First-principles data

Within Boltzmann equation in r²SCAN, V₂SiO₅ (Fddd) (temperature: 600) (remark: without scattering by spins) is found to have an average lattice thermal conductivity at 600 K (r2SCAN) of 5.5 W m-1 K-1, a minimum principal component of κph(600 K) from the BTE at the r²SCAN level of 3.19 W m-1 K-1 and a κL anisotropy (max/min) at 600 K from the r²SCAN phonon BTE of 2.12. YAG (Y3Al5O12) (Ia-3d) (temperature: 600) was studied in Boltzmann equation in r²SCAN, where its average lattice thermal conductivity at 600 K (r2SCAN) equals 5.1 W m-1 K-1, its minimum principal component of κph(600 K) from the BTE at the r²SCAN level equals 5.05 W m-1 K-1, its κL anisotropy (max/min) at 600 K from the r²SCAN phonon BTE equals 1.00, its mean phonon Γ/ω at 600 K (r2SCAN BTE) equals 2.80 % and its fractional contribution of intermode tunnelling to κph at T = 600 K from the phonon Boltzmann equation in r2SCAN equals 28.00 %. Within Boltzmann equation in r²SCAN, Ba₆SrYb₂Al₆O₁₈ (R3̄m) (temperature: 600) is found to have an average lattice thermal conductivity at 600 K (r2SCAN) of 0.90 W m-1 K-1, a minimum principal component of κph(600 K) from the BTE at the r²SCAN level of 0.81 W m-1 K-1, a κL anisotropy (max/min) at 600 K from the r²SCAN phonon BTE of 1.16, a mean phonon Γ/ω at 600 K (r2SCAN BTE) of 7.40 % and a fractional contribution of intermode tunnelling to κph at T = 600 K from the phonon Boltzmann equation in r2SCAN of 56.00 %.